DFT results

Task: estimate the r2SCAN result for the Ge_{Si}-As_{Si} associate in α-quartz silica [P3₂21] (net charge -1 e).
Answer: Bader charge on a single O atom at 0.8 Å from the defect centre -1.21 e, Bader charge on a single O atom at 2.2 Å from the defect centre -1.48 e, Bader charge on a single O atom at 2.3 Å from the defect centre -1.47 e, mean Bader charge on 2 O atoms at 2.8 Å from the defect centre -1.44 e, Bader charge on a single O atom at 2.9 Å from the defect centre -1.47 e and Bader charge on a single O atom at 3.0 Å from the defect centre -1.47 e

Q: What does r2SCAN give for a Bi_{Ga} center in monoclinic gallium oxide (charge +2, on the Ga site with 6 O at 1.94 to 2.07 Å, atom: O with 3 Ga at 1.92 to 2.16 Å and 1 Bi at 2.14 Å, 2.1 Å from the defect)?
A: The QTAIM atomic charge of O in the ground state is -1.23 e and the defect-induced change in the Bader charge on oxygen is 0.08 e.

Q: What does r2SCAN on r2SCAN+rVV10 geometries give for a surface O atom (bonded to 3 Hf, and to Hf of the adsorbate; 1.1 Å below the adsorbate-free surface's top heavy atom) beside intact adsorbed Hf(NEtMe)4 on hydroxylated m-HfO₂(1̄11) slab with 2.3 singly coordinated and 2.3 bridge-bonded OH groups per nm² of surface (areal coverage of 0.76 per square nanometer)?
A: The Q_Bader of O (ground state) is -1.36 e and the Bader atomic charge q(O) in the core-hole final state, hole charge counted is -0.83 e.

Task: estimate the r2SCAN on r2SCAN+rVV10 geometries result for an O atom (in C9H9O3Ru; bonded to C, and to Ru of the surface; one of 2 alike) of the adsorbed product of the step Ru(dmbd)(CO)3 → C9H9O3Ru* + H* (Ru(dmbd)(CO)3 dissociates at a C-H bond of one of the diene's methyls; dmbd = 2,3-dimethylbutadiene) on (2×2)-O_hcp/Ru(0001) at θ_O = 0.25 (areal coverage of 0.99 per square nanometer) (remark: the product may have lower forms).
Answer: Q_Bader of O (ground state) -1.11 e, Bader atomic charge q(O) in the core-hole final state, hole charge counted -0.74 e, number of electrons gained by the adsorbate on core-hole formation from Bader analysis, which overestimates the charge transfer 0.85 and CLS_max − CLS_min for O 1s over like atoms (initial state) 0.30 eV

Q: What does r2SCAN give for interstitial O at the intrinsic stacking fault on (111) in Ir [Fm-3m]?
A: The Bader charge on O at the most stable fault site is -0.95 e, the nearest-neighbour distance of O at the lowest-energy site in the fault is 1.95 angstrom, the Bader charge on O in the bulk-like region far from the fault is -0.95 e, the nearest-neighbor distance of O far from the fault is 1.944 angstrom and the relaxation volume at a bulk-like site far from the fault plane is 11.5 Å³.

Q: What does r2SCAN give for the Ge_{Al}-C_{Al} associate in corundum (alumina) (net charge +2 e)?
A: The mean Bader charge on 2 O atoms at 4.3 Å from the defect centre is -1.68 e.

Q: What does r2SCAN on r2SCAN+rVV10 geometries give for an O atom (in CH3O; bonded to C, and to 3 Mo of the surface) of reacted SiMe3(OMe) (split into C3H9Si (on O) and CH3O (on Mo)) on O(2×1)/Mo(110) with threefold-hollow adsorption at θ_O = 0.5 (areal coverage of 0.89 per square nanometer) (remark: other products may be lower)?
A: The Q_Bader of O (ground state) is -1.17 e, the Bader atomic charge q(O) in the core-hole final state, hole charge counted is -0.76 e and the number of electrons gained by the adsorbate on core-hole formation from Bader analysis, which overestimates the charge transfer is 0.48.

Task: estimate the r2SCAN on r2SCAN+rVV10 geometries result for a surface O atom (bonded to H and 5 Mg; donating an H bond to F; 0.1 Å above the adsorbate-free surface's top heavy atom) beside reacted HF (split into F (on Mg) and H (on O)) on bare MgO(100) (coverage 0.71 per nm²) (remark: other products may be lower).
Answer: Q_Bader of O (ground state) -1.58 e and Bader atomic charge q(O) in the core-hole final state, hole charge counted -0.92 e

Q: What does r2SCAN on r2SCAN+rVV10 geometries give for a surface O atom (bonded to 2 In, and to Si of the adsorbate; level with the adsorbate-free surface's top heavy atom) beside the adsorbed product of the step O-H* + SiMe3(NMe2) → O-SiMe3* + HNMe2 on hydroxylated bixbyite In2O3(111), with 3.4 bridging OH per nm² (coverage 0.56 per nm²) (remark: the product may have lower forms)?
A: The Q_Bader of O (ground state) is -1.50 e and the Bader atomic charge q(O) in the core-hole final state, hole charge counted is -0.89 e.

Q: What does r2SCAN on r2SCAN+rVV10 geometries give for a surface O atom (bonded to Ga and In, and to Al of the adsorbate; 0.4 Å below the adsorbate-free surface's top heavy atom) beside the adsorbed product of the step O-AlMe(OiPr)* + H2O → O-Al(OH)(OiPr)* + CH4 (earlier: AlMe2(OiPr) monomer binds at O-H and loses Me as CH4) on amorphous InGaZnO₄ with 6.9 OH groups/nm² (areal coverage of 0.86 per square nanometer) (remark: one small patch, and a learned potential made the glass; the surface is metastable, as it has a lower form; the product may have lower forms)?
A: The Q_Bader of O (ground state) is -1.43 e and the Bader atomic charge q(O) in the core-hole final state, hole charge counted is -0.85 e.

Q: What does r2SCAN on r2SCAN+rVV10 geometries give for an O atom (in C5O5W; bonded to C, and to 2 W of the surface) of reacted W(CO)6 (split into C5O5W (on W) and CO (on W)) on bare W(110) (coverage 0.88 per nm²) (remark: other products may be lower)?
A: The Q_Bader of O (ground state) is -1.13 e, the Bader atomic charge q(O) in the core-hole final state, hole charge counted is -0.75 e and the number of electrons gained by the adsorbate on core-hole formation from Bader analysis, which overestimates the charge transfer is 0.80.

Q: What does r2SCAN on r2SCAN+rVV10 geometries give for an O atom (in O3Ru; bonded to Ru) of the adsorbed product of the step RuO4 → RuO3* + O* on clean Pt(111) surface (areal coverage of 0.94 per square nanometer) (remark: the program warned about the relaxation's electronic state; the product may have lower forms)?
A: The Q_Bader of O (ground state) is -0.59 e, the Bader atomic charge q(O) in the core-hole final state, hole charge counted is -0.50 e and the number of electrons gained by the adsorbate on core-hole formation from Bader analysis, which overestimates the charge transfer is 0.95.